## α-SiO2(0001) (quartz) with 9.7 geminal Si–OH groups per nm², C atom (in C6H20AlN3; bonded to 3 H and N; C-N 1.45 Å) of reacted Al(NMe2)3 (turned into C6H20AlN3 (with H2 from the slab, on O)), surface coverage 0.70 nm⁻²
r2SCAN ΔSCF on r2SCAN+rVV10 geometries results
remark: its lab check passed, but had no case like this; other products may be lower
C 1s binding energy (referenced to the vacuum level of the adsorbate-free surface, calibrated to one measured line): 291.18 eV

## clean (001)-oriented monoclinic HfO2 surface, C atom (bonded to 3 H and N; C-N 1.50 Å; one of 2 alike) of intact adsorbed SiMe2(NMe2)2, surface coverage 0.95 nm⁻²
r2SCAN ΔSCF on r2SCAN+rVV10 geometries results
remark: its lab check passed, but had no case like this; the surface is metastable, as it has a lower form; a bond of the surface opens
C 1s binding energy (referenced to the vacuum level of the adsorbate-free surface, calibrated to one measured line): 291.26 eV